First-principles data

r²SCAN+rVV10 run on surface-fluorinated (1̄11)-oriented monoclinic HfO₂ (fluorine areal density 18.3 nm⁻²), surface Hf atom (bonded to 3 O and 4 F, and to O of the adsorbate; 2.1 Å below the adsorbate-free surface's top heavy atom) beside intact adsorbed MeOH, coverage 0.76 per nm² (remark: the surface is metastable, as it has a lower form; a bond of the surface opens) finished: minimum bond distance r_min(Hf–O) = 1.96 Å, longest Hf–O bond = 2.29 Å, minimum bond distance r_min(Hf–F) = 2.04 Å, longest Hf–F bond = 2.41 Å, Hf–O bond length to the adsorbate = 2.24 Å